Calculations on BiSnHf2Sb2 in Cm with MACE-MPA-0 (machine-learned potential) yield a mean atomic volume of 24.4 Å3/atom.

Calculations on Ga2B2N3As in Cm with GGA-PBEsol yield a mean atomic volume of 10.5 Å3/atom.

With GGA-PBEsol, we obtain for Mg2ScPt3 in P4/mmm a mean atomic volume of 16.1 Å3/atom.

With WC, we obtain for niobium gallium carbide MAX phase a mean atomic volume of 14.2 Å3/atom.

Calculations on CuInMg in P4/nmm with PET-MAD-S 1.6 (machine-learned potential) yield a mean atomic volume of 18.7 Å3/atom.

Calculations on Ti3Ta2HfN6 in P-6m2 with r2SCAN meta-GGA yield a mean atomic volume of 10.2 Å3/atom.

With GGA-PBEsol, we obtain for Pt3Cu in Pmmm a mean atomic volume of 14.2 Å3/atom.

With HSE06 hybrid DFT, we obtain for CuBaSi in P6_3/mmc a mean atomic volume of 25.6 Å3/atom.